First-principles data

Task: estimate the LAK on r2SCAN geometries result for a Ga atom (bonded to 5 O; 2.68 Å from the defect) at interstitial H (charge -1; as a hydroxyl; nearest metals Ga at 2.2 Å, Ga at 2.3 Å, Ga at 2.3 Å, Ga at 2.6 Å and Ga at 2.7 Å) in amorphous InGaO_x (In/Ga = 1/5) (remark: such values missed their lab check; a learned potential made the glass; metals trap two of the electrons, and in HSE06 such forms are almost never as stable as charge +1; includes a lasting rearrangement of the glass).
Answer: quadrupole coupling C_Q of ⁷¹Ga -20.8 MHz